{"compound": "In5N2As3", "space_group": "Cm", "system": "silicon incorporated on the nitrogen sublattice (Si_N), 1 out of 6", "method": "HSE", "DOS within ~0.4 eV of EF [states/eV per atom]": 0.165}
{"compound": "Pb8SSe3Te4", "space_group": "R-3m", "system": "As substituting for Te (site 1 of 2), 1 in 8", "method": "HSE", "computed largest energy gap near the Fermi level [eV]": 0.746, "computed energy gap between occupied and unoccupied states [eV]": 0.000}
{"compound": "Ca3Pd4Bi2", "space_group": "C2/m", "system": "(001) face, t_film = 8.9 Å", "method": "r2SCAN+SOC", "vacuum work function [eV]": 2.66}
{"compound": "Sc4AuGa3", "space_group": "P4/mmm", "method": "SevenNet-l3i5 (machine-learned potential)", "shear modulus (VRH average) [GPa]": 13.00, "E_VRH [GPa]": 36.99, "stiffness matrix element C11 [GPa]": 88.17, "stiffness matrix element C12 [GPa]": 82.04, "stiffness matrix element C13 [GPa]": 73.17, "stiffness matrix element C33 [GPa]": 90.34}
{"compound": "Cs3TeO4F", "space_group": "P-43m", "system": "neutral tellurium vacancy (V_Te), 36-atom supercell", "method": "r2SCAN+rVV10", "M_tot per cell [μB]": 6, "largest on-site spin moment [μB]": 1.432}
{"compound": "Sr2CaBN3", "space_group": "P4/mmm", "system": "(110) face, t_film = 10.4 Å", "method": "PET-OMat-S (machine-learned potential)", "surface energy per unit area [J/m²]": 0.45}
{"compound": "Cs2NaMnH6", "space_group": "P-3m1", "system": "(11-20) face, t_film = 9.3 Å", "method": "HSE", "slab thickness between the outermost nuclei [Å]": 8.360, "minimum distance between any two atoms [Å]": 1.657}
{"compound": "HgGa4Sb4Te", "space_group": "R3m", "system": "Bi substituting for Sb (site 3 of 4), 1 in 16", "method": "r²SCAN", "substitution energy [eV]": 0.45}
{"compound": "Cu5P2", "space_group": "Ibam", "system": "(110) face, t_film = 10.2 Å", "method": "r²SCAN", "surface energy per unit area [J/m²]": 0.99}
{"compound": "Ti6Si2C", "space_group": "P-62m", "method": "r²SCAN", "average volume per atom [Å³ per atom]": 14.1}
{"compound": "Ag3PSe4", "space_group": "Pmn21", "system": "Bi substituting for P, 1 in 4", "method": "GGA-PBEsol", "substitution energy [eV]": 0.59}
{"compound": "TaS2", "system": "Bi substituting for S in a sheet, 1 in 24", "method": "GGA-PBEsol", "remark": "doubtful", "vacuum work function [eV]": 4.90}
{"compound": "Cs5AuAs2", "space_group": "R-3m", "system": "(11-20) face, t_film = 12.3 Å", "method": "HSE", "EA [eV]": 1.41}
{"compound": "ordered ScOCl0.5Br0.5", "space_group": "Pmm2", "system": "atomically thin sheet, 2L", "method": "rVV10", "mh* (harmonic average over directions) [m0]": 1.160}
{"compound": "Nb14MoIn", "space_group": "P4/mmm", "method": "SOGGA11", "DOS within ~0.4 eV of EF [states/eV per atom]": 1.091}
{"compound": "RbNaCdO2", "space_group": "C2/c", "method": "BEEF-vdW", "mh* (harmonic average over directions) [m0]": 1.318}
{"compound": "Nb2Co5Ir", "space_group": "I4/mmm", "method": "r²SCAN", "average volume per atom [Å³ per atom]": 12.3}
{"compound": "ScSeS", "space_group": "C2/m", "system": "(001) face, t_film = 15.1 Å", "method": "HSE", "VBM depth below vacuum [eV]": 5.61}
{"compound": "Sc3NiAl5", "space_group": "P31m", "method": "GGA-PBEsol", "DOS within ~0.4 eV of EF [states/eV per atom]": 0.389}
{"compound": "WCoGe", "space_group": "P-62m", "system": "(10-10) face, t_film = 20.7 Å", "method": "HSE12s", "computed energy band gap [eV]": 0.00}
{"compound": "Hf3IrAl3Si2", "space_group": "P-62m", "system": "(10-10) face, t_film = 11.3 Å", "method": "HSE", "DOS within ~0.2 eV of EF [states/eV per atom]": 0.380}
{"compound": "InMnVF6", "space_group": "P312", "system": "neutral manganese interstitial (Mn_i), 27-site supercell, all Δμ = 0 relative to the elemental phases", "method": "r2SCAN+rVV10", "remark": "doubtful: it includes the strain energy of another functional's geometry", "formation energy E_f [eV]": -0.06}
{"compound": "La2Fe2Al2C", "space_group": "C2/m", "system": "(010) face, t_film = 8.4 Å", "method": "DFT-LDA", "vacuum work function [eV]": 3.74}
{"compound": "Fe2PtPdSi2", "space_group": "P4mm", "system": "Zn substituting for Fe, 1 in 8", "method": "AM05", "DOS within ~0.4 eV of EF [states/eV per atom]": 0.662, "spin polarization ratio near the Fermi energy [%]": -65.36, "M_tot per cell [μB]": 11.36, "largest on-site spin moment [μB]": 2.255}